{"compound": "Ni2AuCu8", "space_group": "C2/m", "system": "(001) surface, 11.0 Å film", "method": "EAM (force field)", "surface energy [J/m²]": 1.85}
{"compound": "C15 Cr₂Ti", "system": "substitutional Ir on the Cr site, sublattice concentration 1/16", "method": "LDA", "density of states within about 0.4 eV of the Fermi level [states/eV per atom]": 0.750}
{"compound": "Au₅Pt", "space_group": "Cmmm, #65", "method": "r2SCAN+SOC", "computed band gap [eV]": 0.00}
{"compound": "SnAg₂SeTe₂", "space_group": "Cmc2₁, #36", "method": "HSE06", "lattice constant a [Å]": 13.60, "lattice constant b [Å]": 7.734, "lattice constant c [Å]": 7.270, "density [g/cm³]": 5.808, "mean distance to the nearest neighbour [Å]": 2.687, "shortest distance between two atoms [Å]": 2.625}
{"compound": "Nb₂Ta₂SeS₁₁", "space_group": "Pm, #6", "method": "LDA", "remark": "doubtful: it includes the strain energy of another functional's geometry", "energy of mixing from Ta4SeS11 and Nb4SeS11 in the Pm structure [meV/atom]": -2.093}
{"compound": "GaSrSiH (11-20) surface", "space_group": "P3m1, #156", "system": "d_slab = 6.2 Å", "method": "HSE12", "remark": "doubtful: it includes the strain energy of another functional's geometry", "surface energy [J/m²]": 0.93}
{"compound": "B11 TiAu", "space_group": "P4/nmm", "method": "MS1", "density of states within about 0.4 eV of the Fermi level [states/eV per atom]": 0.540}
{"compound": "Sr4AuGa", "space_group": "P4/mmm", "method": "WC", "density of states within about 0.2 eV of the Fermi level [states/eV per atom]": 0.835}
{"compound": "ScAsSe", "space_group": "I4/mmm, #139", "system": "neutral Sc monovacancy, relative to the pure elements, supercell of 30 atoms", "method": "mBEEF", "remark": "doubtful: it includes the strain energy of another functional's geometry", "formation energy [eV]": 5.58}
{"compound": "PtLa₂Ba", "space_group": "R-3m, #166", "method": "PBEsol", "density of states within about 0.4 eV of the Fermi level [states/eV per atom]": 1.398}
{"compound": "Ru₃NbTaTi (110) surface", "space_group": "P4mm, #99", "system": "d_slab = 6.5 Å", "method": "vdW-DF2", "remark": "doubtful: it includes the strain energy of another functional's geometry", "surface energy [J/m²]": 1.88}
{"compound": "TaNbC2", "space_group": "R3m", "system": "(11-20) surface, 7.7 Å film", "method": "PET-OMAD-S (machine-learned potential)", "surface energy [J/m²]": 3.27}
{"compound": "wolframite InTaO4", "space_group": "P2/c", "method": "HSE06", "computed widest gap near the Fermi level [eV]": 5.323, "computed gap between filled and empty levels [eV]": 5.323}
{"compound": "BaScAuTe3", "space_group": "P21/m", "system": "(010) surface, 13.0 Å film", "method": "PBEsol", "surface energy [J/m²]": 0.50}
{"compound": "MoHf₄C₃N₂", "space_group": "R-3m, #166", "system": "neutral Hf monovacancy (site 1 of 2), relative to the pure elements, supercell of 30 atoms", "method": "PET-OMat-S (machine-learned potential)", "formation energy [eV]": 5.02}
{"compound": "Ta₄Sr₃O₁₂", "space_group": "Im-3, #204", "system": "neutral Ta monovacancy, relative to the pure elements, supercell of 38 atoms", "method": "HSE06", "remark": "doubtful: it includes the strain energy of another functional's geometry", "formation energy [eV]": 6.14}
{"compound": "HfSc₂Ca₃As₆", "space_group": "C2/m, #12", "method": "PBEsol", "elastic Debye temperature [K]": 298.7}
{"compound": "BiGa₈Se₇", "space_group": "C2/m, #12", "system": "short dopant–dopant distance", "method": "rVV10", "remark": "doubtful", "interaction energy of the pair (negative for attraction) [eV]": -0.361}
{"compound": "ZnCd₅Se₅Te", "space_group": "Pmm2, #25", "system": "substitutional Ga on the Cd site (site 5 of 5), sublattice concentration 1/10", "method": "SevenNet-l3i5+D3(BJ) (machine-learned potential)", "substitution energy [eV]": -0.02}
{"compound": "TaFeSr₂O₆", "space_group": "Fm-3m, #225", "system": "neutral H in an interstitial position, 30-atom supercell", "method": "PBEsol", "remark": "not the ground state; doubtful: the moment doesn't fit the electron count, so bands are partly filled on this k-mesh", "density of states within about 0.4 eV of the Fermi level [states/eV per atom]": 0.201, "spin polarisation near the Fermi level [%]": -24.26, "net spin moment of the cell [μB]": 13.84, "largest spin moment on one atom [μB]": 3.840}
{"compound": "Ga2Al2P3Sb", "space_group": "P3m1", "system": "neutral Sb vacancy, 32-atom cell, from the pure elements", "method": "PBEsol", "remark": "doubtful", "formation energy [eV]": 1.73}
{"compound": "15R-carborundum", "system": "substitutional W on the Si site (site 4 of 5), sublattice concentration 1/35", "method": "MACE-MPA-0+D3(BJ) (machine-learned potential)", "substitution energy [eV]": 3.46}
{"compound": "Co3Zn", "space_group": "P-6m2", "system": "(11-20) surface, 6.3 Å film", "method": "r2SCAN", "mean distance to the nearest neighbour [Å]": 2.397, "distance between the film's outermost nuclei [Å]": 5.269, "shortest distance between two atoms [Å]": 2.351}
{"compound": "TiHf₃S₆Se₂", "space_group": "Cm, #8", "system": "atomically thin sheet, 1 ML", "method": "rev-vdW-DF2", "cleavage energy [J/m²]": 0.32}
{"compound": "HfTaW2Si2", "space_group": "Fmm2", "system": "neutral Hf vacancy, 36-atom cell, from the pure elements", "method": "PET-MAD-S 1.6 (machine-learned potential)", "formation energy [eV]": 2.22}
{"compound": "Zr₆MgN", "space_group": "P-1, #2", "system": "substitutional Hf on the Zr site (14-fold site), sublattice concentration 1/18", "method": "r2SCAN+SOC", "remark": "doubtful: it includes the strain energy of another functional's geometry", "substitution energy [eV]": 0.11}
{"compound": "Al₄Co₅Fe", "system": "film with its surfaces parallel to the (110) planes, with a thickness of about 8 Å", "method": "r2SCAN", "magnetic moment [μB per atom]": 0.69}
{"compound": "Ni₂ScLaSi₂", "space_group": "P-3m1, #164", "method": "PBEsol", "density of states within about 0.2 eV of the Fermi level [states/eV per atom]": 0.498, "shear modulus (Hill average) [GPa]": 67.29, "Young's modulus (Hill average) [GPa]": 169.7, "elastic constant C11 [GPa]": 236.0, "elastic constant C12 [GPa]": 76.04, "elastic constant C13 [GPa]": 67.86}
{"compound": "IrRuLaP₂ (100) surface", "space_group": "P4/nmm, #129", "system": "d_slab = 8.4 Å", "method": "PBEsol", "surface energy [J/m²]": 1.62}
{"compound": "Co₃Ru₃WTi", "space_group": "P-4m2, #115", "system": "neutral Co-on-Ru antisite defect (next to 6 Co, 2 Ru, 2 Ti and 2 W), 32-atom supercell", "method": "r2SCAN", "density of states within about 0.4 eV of the Fermi level [states/eV per atom]": 1.037}
{"compound": "La3Al4", "space_group": "Immm", "method": "r2SCAN+SOC", "density of states within about 0.4 eV of the Fermi level [states/eV per atom]": 0.860}
{"compound": "Ga₃Sc₄Si", "space_group": "Pmm2, #25", "system": "substitutional In on the Si site, sublattice concentration 1/4", "method": "r2SCAN", "substitution energy [eV]": 1.14}